Computed values

amorphous mixed oxide of indium, gallium and zinc in the atomic proportions 1:4:1, Ga atom (bonded to 4 O; 3.47 Å from the defect) at interstitial H (charge -1; as a hydroxyl; nearest metals Ga at 2.4 Å, Zn at 2.4 Å, Ga at 2.5 Å, Ga at 2.5 Å and In at 2.8 Å)
functional: LAK on r2SCAN geometries
remark: such values missed their lab check; a learned potential made the glass; metals trap two of the electrons, and in HSE06 such forms are almost never as stable as charge +1
gallium-71 quadrupolar coupling C_Q: -18.3 MHz